Calculations on an O dangling bond (backed by one Si) with Cl in place of the O near the interface of SiO2 on Si(001) (model 2) (3.8 Å into the amorphous SiO2 from interface 2) with HISS (remark: one site in one model; shallow levels aren't counted) yield a stable charge across the gap of Si of 0.00 e.
Calculations on the O interstitial near the interfaces of a Hf0.5Zr0.5O2/SiO2/Si(001) gate stack (1.9 Å into the amorphous Hf0.5Zr0.5O2 from interface 3, the second interface of SiO2 with Hf0.5Zr0.5O2, bonded to 1 Hf + 1 O + 1 Zr at charge 0, bonded to 1 Hf + 1 Zr at charge -2) with HSE (remark: one site in one model; shallow levels aren't counted; includes a wider rearrangement of the stack; the defect moves or rebonds away from this site; its depth differs with its charge) yield a stable charge across the gap of Si of -2 e.
With HISS, we obtain for a Si dangling bond (backed by two Si and one O) with added NH2 near the interface of La-doped HfO2/SiO2 on Si(001) (0.4 Å into the Si from interface 4, the lower (001) face of Si against SiO2) (remark: one site in one model; shallow levels aren't counted; a lower structure may be missing; its depth differs with its charge) a stable charge across the gap of Si of 0.00 e.
With r²SCAN, we obtain for P_Si close to the Si2N2O–Si(001) interface (3.5 Å into the Si from interface 1) (remark: one site in one model; shallow levels aren't counted; includes a wider rearrangement of the stack) a stable charge across the gap of Si of 1 e.